First-principles data

compound, symmetry, method, result
K2CrBr4, "P4/mmm, No. 123", r2SCAN+U+rVV10, ab-plane effective electron mass 5.4 m₀; electron effective mass m_e* along the c direction 37 m₀
Cu3PSe2S2, "Pmn21, No. 31", r2SCAN shifted to the HSE06 gap, "calculated onset–gap separation (E_onset − E_gap) 0.11 eV; E_onset (direct absorption, α = 10/μm) 2.24 eV; direct optical absorption coefficient α at λ = 589 nm 7.2 per μm; limiting efficiency of a 0.5-micrometre-thick solar cell based on the direct absorption spectrum 27.6 %"
Zr6ON5, "C2/m, No. 12", r2SCAN, second-order elastic constant C44 173 GPa; second-order elastic constant C55 169 GPa; second-order elastic constant C66 136 GPa; second-order elastic constant C15 -42.3 GPa; second-order elastic constant C25 45.3 GPa; second-order elastic constant C35 2.3 GPa
La2Rh4AgSn3, "P-4m2, No. 115", r2SCAN, ε_2 at 3 eV excluding the intraband (Drude) term 9.7; ε_2 at 5 eV excluding the intraband (Drude) term 5.5